Calculations on Sr4PBiSe [I4mm] with PBE0 yield a calculated min. direct gap of 1.324 eV. Calculations on C6H4Br2O2Se [Pc] (under 2 GPa) with DD-r²SCANH yield a calculated min. direct gap of 5.095 eV. Calculations on Sn2ZrPbO6 [P4mm] (under 7.5 GPa) with DFT-PBEsol yield a calculated min. direct gap of 2.255 eV. Calculations on CuAlF4 [P-43m] (at 2 GPa) with GW (G0W0 from LDA) yield a calculated min. direct gap of 4.207 eV. With WC, we obtain for cubic CaSiO3 perovskite [Pm-3m] a calculated min. direct gap of 5.022 eV. As measured, Ba2OTe (P4/nmm) has an optical gap of 3.0 eV (approximate value). With SCAN0, we obtain for Ba2OTe [P4/nmm] a calculated min. direct gap of 3.530 eV and a median optical transition energy of 7.401 eV. With LAK, we obtain for Tl2VSCl5 [I4mm] (+1% isotropic strain within the (001) plane) a calculated min. direct gap of 1.125 eV. Calculations on Bi2Sb4SeTe8 [Cm] (+2.4% isotropic strain within the (001) plane) with GW (G0W0 from r²SCAN) yield a calculated min. direct gap of 0.405 eV. As measured, unstrained Si (Fd-3m) has a smallest direct gap of 3.5 eV (single crystal, approximate). Calculations on hexagonal diamond Si [P63/mmc] (+2.25% shear strain between [11-20] and [0001]) with DFT-r2SCAN yield a calculated min. direct gap of 1.339 eV. Calculations on Pb2HgO2Cl2 [C2/m] (+2.4% (010) biaxial strain, out-of-plane dimension fixed) with DSH yield a calculated min. direct gap of 4.307 eV and a median optical transition energy of 8.089 eV. With DFT-HSE06, we obtain for MgAl2PbO6 [R3] (constrained to the MgAl2GeO6 lattice) a calculated min. direct gap of 3.465 eV. Calculations on NaTaF6 [R-3m] with DD-r²SCANH yield a calculated min. direct gap of 12.41 eV and a median optical transition energy of 18.24 eV. With SCAN, we obtain for Ga3Al3Sb2PAs3 [Cm] a calculated min. direct gap of 1.314 eV. Calculations on Li2AlGaSSe3 [P1] with r²SCAN0 yield a calculated min. direct gap of 4.802 eV. With HSE06+D3(BJ), we obtain for C16H22Br6F2Sb2Sn [P-1] a calculated min. direct gap of 2.970 eV, a Hill shear modulus of 3.86 GPa, an isotropic Young's modulus in the Voigt–Reuss–Hill (VRH) scheme of 10.15 GPa and a Voigt-Reuss-Hill Poisson ratio ν_VRH of 0.313. Calculations on Ba2Cu2ZnO2S2 [I4/mmm] (constrained to the Sr2Cu2ZnO2S2 lattice) with r²SCAN0 yield a calculated min. direct gap of 3.656 eV.